V2SrF6 [P-31m, no. 162] | r2SCAN+U | shear modulus 20.8 GPa | Young's modulus 56.9 GPa | Poisson ratio 0.37 | density 3.78 g/cm³ | hydrostatic bulk modulus 71.3 GPa | universal anisotropy index 1.5
Ag7NbS6O24 [R-3, no. 148] | r2SCAN | elastic constant (C15) 3.8 GPa
CoSr2O3Cl [P2_1/m, no. 11] | r2SCAN+U | elastic constant (C46) -2.9 GPa
PdFe4Cr [F-43m, no. 216] | r2SCAN | colour CIELAB (L*) 79 | colour CIELAB (a*) 3 | colour CIELAB (b*) -3 | colour CIELAB (C*) 4